Simulation summary

r2SCAN+SOC gives a (11-20)-oriented surface of Cu2Pt (P-3m1, no. 164) (4.0 Å slab) a work function φ of 4.83 eV.

BEEF-vdW gives Ca(Ga) in L12 GaFe3 (site fraction 1/8) a DOS within ~0.4 eV of EF of 0.658 states/eV per atom, an electron spin polarization in an energy window around EF of -56.15 %, a total spin magnetic moment of the cell of 56.48 μB and a maximum local spin moment of 2.435 μB.

MACE-MPA-0 (machine-learned potential) predicts that a (110)-oriented surface of Cr3W2V (P4/mmm, no. 123) (8.4 Å slab) has an E_surf of 2.93 J m⁻².

GGA-PBEsol predicts that Cd3MgSeTe3 (P3m1, no. 156) has a Debye temperature (elastic) of 164.9 K.

HSE06+SOC gives ScLiNa2Cl6 (R3, no. 146) a calculated widest DOS gap near the Fermi level EF of 5.660 eV and a calculated ε(lowest unoccupied) − ε(highest occupied) of 5.660 eV.

GGA-PBEsol gives Hg4N2ICl (P63/mmc) (remark: doubtful) a mean electronic dielectric constant ε∞ of 5.602 and a long-wavelength index of refraction (isotropic average) of 2.367.

GGA-PBEsol predicts that a (110)-oriented surface of Zr5Sc4 (I4/mmm, no. 139) (20.2 Å slab) has a calculated energy band gap of 0.00 eV.

GGA-PBEsol predicts that BiSrNa (P-62m, no. 189) has a V/N of 32.6 Å^3/atom.